DFT results

GGA-PBEsol gives cadmium gallate (P-42m) a shear modulus (VRH average) of 29.72 GPa, an E_VRH of 80.81 GPa, an elastic tensor component C11 of 112.8 GPa, an elastic tensor component C12 of 97.99 GPa and an elastic tensor component C13 of 72.36 GPa.
HSE gives Al7Zr (Fm-3m) a K0 of 93 GPa.
GGA-PBEsol gives Y3Pt2CuAl3 (P-62m) a cell volume per atom of 19 A^3/atom.
r²SCAN gives lead telluride (P63/mmc) (-2.4% biaxial strain in the (11-20) plane) a length of lattice vector a of 4.494 Å, a c-axis length of 7.739 Å, a ρ_calc of 8.016 g/cm³, an average distance from each atom to its closest neighbor of 3.255 Å, a minimum distance from Pb to its nearest neighbors of 3.255 Å and a distance from lead to the furthest atom in its first coordination sphere of 3.269 Å. Measurements on unstrained PbTe (Fm-3m) find a density of 8.16 g/cm³ (given as specific gravity).
r²SCAN+rVV10 predicts that ordered Sn0.2Ge0.1Si0.7 (R3m) (remark: doubtful: the gap is so narrow that the bands may be inverted) has an orientationally averaged effective hole mass (harmonic average) of 0.170 m₀.
GGA-PBEsol predicts that Ca3SbBr3 (Pm-3m) has a static dielectric constant κ of 12.
GGA-PBEsol predicts that PtSrSO6 (P312) has a static dielectric constant κ of 10.
r²SCAN predicts that Ag3LiY2Ba2 (I4mm) (-1.5% uniaxial strain along [001]) has a DOS near EF (about ±0.2 eV) of 0.872 states/eV per atom, a strain energy Es of 0.805 meV per atom and a longitudinal stress in uniaxial tension (+) or compression (−) of -0.623 GPa.
HSE12s predicts that Pt3Ti (I4/mmm) (on the lattice of TiAl3) has a calculated electronic band gap of 0.0 eV.
GFN1-xTB (tight binding) predicts that ordered InP0.2As0.8 (I-4m2) (+2.4% biaxial strain in the (001) plane) has a cell volume per atom of 28 A^3/atom.
GGA-PBEsol gives AgInSTe (I212121) a K0 of 50 GPa.
PET-OMat-S (machine-learned potential) gives Zn4Cd3Se7 (R3m) a K0 of 49 GPa.
HSE predicts that LiKO (P4/nmm) has a calculated minimum direct band gap of 4.532 eV.
PET-OMat-S (machine-learned potential) predicts that TaFeIr2 (I-4m2) (remark: not the ground state) has a K0 of 197 GPa.
LDA gives Al2PSbO8 (Cmmm) a mean clamped-ion dielectric constant of 3.756 and a zero-frequency electronic refractive index (directional average) of 1.938.
GGA-PBEsol gives wurtzite magnesium selenide (-1.2% biaxial strain in the (10-10) plane) a cell volume per atom of 26 A^3/atom.